Calculated properties

HSE06@PBE gives GaInPAs(11$\bar{2}$0) surface in No. 156 (4.1 Å thick) an ionization energy of 5.97 eV.
HSEsol predicts that the (11-20) surface of Pb2SnS2Se in P3m1 (4.3 Å film) has an ionization energy of 5.13 eV.